- Al₂Co₃Fe in P4/mmm: r2SCAN meta-GGA shear modulus 125 GPa, Young modulus 307 GPa